{"formula": "bcc Mo(211) with 8.2 H atoms per nm², deposited at random and annealed", "case": "mean of 2 samples, 146 Å² surface cell", "xc": "DFT (r2SCAN)", "average interfacial Mo-H bond length (added atoms to substrate) [angstrom]": 1.93}